Computed values

BaLaCoO4 (Cm, #8) by r2SCAN+U => interband part of Im ε(ω) at a photon energy of 3 eV 2.2, interband part of Im ε(ω) at a photon energy of 5 eV 1.4
BaPaNbO6 (P-31c, #163) by r²SCAN => Nb 4d orbital occupancy per atom 2.5, mean energy of the filled niobium 4d states measured from the valence band edge -3.25 eV, O 2p orbital occupancy per atom 4.8, mean energy of the filled oxygen 2p states measured from the valence band edge -1.84 eV
Ta6NbPt (Amm2) by r²SCAN => bare plasma frequency ω_pl 4.81 eV, root-mean-square Fermi velocity 4.31 ×10⁵ m/s, ρ_0λ product 10.5 ×10⁻¹⁶ Ω m², ω_p,min 4.09 eV, maximum plasma frequency 5.48 eV, electrical resistivity times electron mean free path (ρ·λ) for transport along the best axis 8.46 ×10⁻¹⁶ Ω m²
Bi2Se3 (P21/m) by r2SCAN+rVV10 => C11 34.3 GPa, C12 12.2 GPa, C13 18.6 GPa, C22 76.0 GPa, C23 20.2 GPa, C33 52.9 GPa
Ba2FeScO5 (Cmc21, #36) by r2SCAN+U => Pugh ratio (K/G) 2.34, compressional wave velocity 5.02 km/s, shear wave velocity 2.62 km/s, average speed of sound 2.93 km/s, Θ_D 349 K, minimum lattice thermal conductivity 0.91 W/(m K)
BiTe2Br4 (P-1) by r2SCAN+rVV10 shifted to the HSE06 gap => refractive index at 589 nm at 38° to the c axis 2.39, index of refraction at 589 nm along a principal axis tilted 28° from a 2.29, refractive index at 589 nm in a direction 45° from the b axis 2.65
Au2SbS2 (C2/m, #12) by r2SCAN+rVV10 shifted to the HSE06 gap => theoretical optical absorption onset relative to E_g 0.38 eV, photon energy hν at the 10 per micron onset of direct absorption 2.39 eV, direct-transition absorption coefficient α(589 nm) 4.7 per μm, ideal solar cell efficiency for a 0.5 μm thick absorber with direct absorption only 21.0 %
Mg3ZnSe4 (P-43m) by GW (G0W0 from r2SCAN) => theoretical band gap E_g 4.04 eV
Mg11Pd4In9 (Cmmm, #65) by r²SCAN => average Bader volume per Mg atom 6.9 Å3, average Bader volume per Pd atom 29.1 Å3, average Bader volume per In atom 33.1 Å3
Mg4Rh3Au (R-3m) by r²SCAN => partial DOS of Rh 4d states at E_F per eV and Rh atom 0.59, partial DOS of Au 5d states at E_F per eV and Au atom 0.068
Hf6ZnSb2 (P-62m, #189) by r²SCAN => average QTAIM charge of Hf 0.92 e, average QTAIM charge of Zn -1.78 e, average QTAIM charge of Sb -1.86 e
Sc2Ni2Rh4P (I4/mmm, #139) by r²SCAN => net magnetic moment μ 0.05 μB per atom